With B3LYP-D4/C-PCM with no outer waters, we obtain for aqueous [MoO2(H3SiO4)2(OH)]⁻ (trigonal bipyramidal, singlet, ligand bound by 2 O, protonated at O ×6; ligand, in any protonation state: silicate) a minimum bond distance r(Mo–O_lig) of 1.975 angstrom, a longest bond length from Mo to the ligand's O of 2.000 Å, a shortest bond length from Mo to oxo of 1.709 Å, a longest bond length from Mo to oxo of 1.722 Å and a Mo–OH bond length of 1.951 angstrom.